compound  case  method  dav(Ta–O_phosphoryl) [angstrom]  Ta–O(H) bond length (avg.) [angstrom]  average Ta–O distance to the coordinated water molecules [angstrom]  no. of H-bonds donated to outer H₂O  total number of HBs accepted from the outer solvating waters
[Ta(HPO4)(OH)4(H2O)]⁻ in aqueous solution  octahedral, singlet, ligand bound by 1 phosphoryl O, protonated at phosphoryl O; ligand, in any protonation state: phosphate  B3LYP-D4/C-PCM with 12 explicit outer waters  2.032  1.953  2.307  4  8
water-solvated [Ta(C2H6O7P2)(OH)3(H2O)] complex  octahedral, singlet, ligand bound by 2 phosphoryl O, protonated at alcohol O and phosphoryl O ×2; ligand, in any protonation state: 1-hydroxyethane-1,1-diphosphonate  B3LYP-D4/C-PCM with 12 explicit outer waters  2.070  1.906  2.253  7  5